DFT results

- silicon, interstitial C, charge -1, spin 1/2, about Cs symmetry, nucleus: Si with 4 Si at 2.36 to 2.44 Å, 5.72 Å from the atom with the most spin: r2SCAN on HSE06 geometries net spin on the atom (in its Voronoi cell) 0.042 electrons
- 4H-silicon carbide [P6_3mc], complex formed by a B atom occupying a C lattice site and interstitial O, 4H polytype, charge 0, spin 1/2, on the hexagonal site of C, about Cs symmetry, nucleus: Si with 4 C at 1.88 to 1.89 Å, 4.66 Å from the atom with the most spin: PBEsol on HSE06 geometries (remark: this charge is never the stable one) net spin on the atom (in its Voronoi cell) 0.030 electrons
- beta-Si3N4 [P63/m], Ti on Si's site next to a vacancy of N, charge 0, spin 1/2, on the N site with 3 Si at a mean 1.73 Å, about Cs symmetry, nucleus: Si with 4 N at 1.71 to 1.74 Å, 3.17 Å from the atom with the most spin, mean of 2 alike: r2SCAN on HSE06 geometries net spin on the atom (in its Voronoi cell) 0.001 electrons
- monoclinic HfO2 [P21/c], N on O's site next to a vacancy of O, charge 0, spin 1/2, on the O site with 4 Hf at a mean 2.20 Å and the O site with 3 Hf at a mean 2.08 Å, about C1 symmetry, nucleus: Hf with 5 O at 2.07 to 2.17 Å and 1 N at 2.12 Å, 4.1 Å from the atom with the most spin: hybrid DFT (HSE06) net spin on the atom (in its Voronoi cell) 0.171 electrons, net s spin on the atom (in its PAW sphere) 0.002 electrons, net p spin on the atom (in its PAW sphere) 0.004 electrons, net d spin on the atom (in its PAW sphere) 0.063 electrons
- α-quartz silica, complex formed by a C atom occupying an O lattice site and a C atom occupying an O lattice site, charge +1, spin 1/2, about C1 symmetry, nucleus: Si with 3 O at 1.59 to 1.60 Å and 1 C at 1.88 Å, 3.08 Å from the atom with the most spin: hybrid DFT (HSE06) (remark: this charge is never the stable one) net spin on the atom (in its Voronoi cell) 0.042 electrons, net s spin on the atom (in its PAW sphere) 0.010 electrons, net p spin on the atom (in its PAW sphere) 0.019 electrons, net d spin on the atom (in its PAW sphere) 0.008 electrons